Computed values

Y3Fe2Si3 (space group #63) by r²SCAN => density of states at the Fermi level 0.38 per eV per atom